Ga7AlP2Sb6 in R3m
functional: r2SCAN meta-GGA
formation energy: -0.25 eV/atom

Ga5Al3Ca2 in C222
functional: HSE06 hybrid DFT
remark: doubtful: it includes the strain energy of another functional's geometry
formation energy: -0.36 eV/atom

ScAsTe in Pnma
functional: MS1
remark: doubtful: it includes the strain energy of another functional's geometry
formation energy: -1.06 eV/atom

Au3Ag3Pd2Hf4 in I4mm
functional: optPBE-vdW
formation energy: -0.48 eV/atom

AgTeCl2F4 in I4/mmm
functional: r2SCAN meta-GGA
formation energy: -1.47 eV/atom

In2ZnZr3 in P4/mmm
functional: MACE-MPA-0 (machine-learned potential)
formation energy: -0.30 eV/atom

Ag3PO4 in R3c
functional: DFT (PBEsol)
formation energy: -1.09 eV/atom
measured: Ag3PO4 (P-43n): formation enthalpy = -1005 kJ/mol (298 K)

Pd2Sr3As3 in Cmcm
functional: rev-vdW-DF2
remark: doubtful: it includes the strain energy of another functional's geometry
formation energy: -0.99 eV/atom

GaNiLa2Si2 in Imm2
functional: rMS-RPBEl
remark: doubtful: it includes the strain energy of another functional's geometry
formation energy: -0.71 eV/atom

In6NiMgSr2 in P-3m1
functional: r2SCAN meta-GGA
formation energy: -0.37 eV/atom

Pd2CoSb8 in P-1
functional: PET-OMat-S (machine-learned potential)
formation energy: -0.12 eV/atom

TiNaCs2F6 in Fm-3m
functional: SevenNet-l3i5 (machine-learned potential)
formation energy: -3.10 eV/atom